Computed values

tetragonal VMoN2 (P4/mmm) by WC (remark: doubtful) -> magnetic moment 0.08 μB/atom
La4Mn3CoSi4 (Pmm2) by DFT (PBEsol) -> volume 19.5 Å³/atom
orthorhombic TiTaAl4 (Imma) by DFT (PBEsol) -> calculated band gap 0.00 eV
rhombohedral ordered Si0.5Ge0.5 (R3m), ε_biax = -0.5% in the (11-20) plane by hybrid DFT (HSE06) -> calculated band gap 0.97 eV [observed: Si0.5Ge0.5 (alloy, amorphous): optical gap 1.45 eV (film, hydrogenated a-Si,Ge:H, about 50 at.% Ge, glow discharge, Tauc plot)]
trigonal CuGaO2 (P3m1) by DFT (PBE) -> magnetic moment 0.05 μB/atom
orthorhombic SrPbTi2O6 (Pmm2), +2.4% uniaxial strain parallel to [010] by DFT (PBE) -> energy relative to the unstrained cell 3.045 meV/atom, uniaxial stress, positive in tension 2.503 GPa
hexagonal ordered InGa0.5Al0.5Se3 (P-6m2) by r2SCAN+D3(BJ) -> calculated band gap 0.00 eV
orthorhombic In3AlAs3Bi (Amm2) by PW91 -> volume 30.7 Å³/atom
PbO, isolated sheet by DFT (r2SCAN) -> ionization potential 4.89 eV
Ta3SnSe8, isolated sheet, using the Ti3SnSe8 cell parameters by DFT (PBEsol) -> mean distance to the nearest neighbour 2.588 Å, height between the outermost atoms 3.180 Å, mean distance from the Ta site to its 6 nearest neighbours 2.584 Å
orthorhombic HfNb3N4 (Pmm2) by DFT (PBEsol) -> formation energy -1.50 eV/atom
trigonal ZrSSe (P3m1) by PBE+D3(BJ) (remark: without LO-TO splitting) -> highest zone-center phonon 309 cm-1
hexagonal MoSiC2 (P6_3mc) by PET-OMat-S (machine-learned potential) -> bulk modulus 199 GPa
rhombohedral Y2Sc2InN5 (R3m) by PET-OMat-S (machine-learned potential) -> shear modulus (Hill average) 105.8 GPa, Young's modulus (Hill average) 262.1 GPa, elastic constant C11 325.5 GPa, elastic constant C12 97.60 GPa, elastic constant C13 81.09 GPa, elastic constant C33 330.6 GPa
trigonal AlBN2 (P3m1), ε_biax = -3% in the (0001) plane by DFT (PBEsol) -> lowest optical phonon at the zone centre (negative if imaginary) 297.2 cm⁻¹, mean electronic relative permittivity 4.976
trigonal HfZrNbN3 (P3m1), ε_biax = +0.8% in the (0001) plane by DFT (PBEsol) -> volume 11.3 Å³/atom
α-berlinite (AlPO4), under biaxial strain of +2% in the (0001) plane, other dimensions fixed by HSE06@PBE -> calculated smallest direct gap 7.384 eV
trigonal CdMnTe2 (P3m1) by r2SCAN+rVV10 (remark: not the ground state) -> hole mass (harmonic mean over directions) 0.256 m_e, largest spin moment on one atom 4.440 μB
monoclinic ordered Ta0.5Nb0.5C (Pm) by r2SCAN+rVV10 -> density of states within about 0.4 eV of the Fermi level 0.418 states/eV per atom
monoclinic AlNbO4 (P2_1/c) by DFT (PBEsol) (remark: doubtful) -> electron effective mass 1.14 m_e
monoclinic Hf3GeO8 (P2/m) by LAK (remark: doubtful: it includes the strain energy of another functional's geometry) -> formation energy -3.39 eV/atom
wurtzite InP by DFT (LDA) -> bulk modulus 71 GPa [observed: InP (cubic, F-43m): bulk modulus 71 GPa]
tetragonal ZnVO2S (P4/mmm) by MACE-MPA-0 (machine-learned potential) -> lowest optical phonon at the zone centre (negative if imaginary) -171.2 cm⁻¹
SrIn4 (I4/mmm) by SevenNet-0 (machine-learned potential) -> formation energy -0.29 eV/atom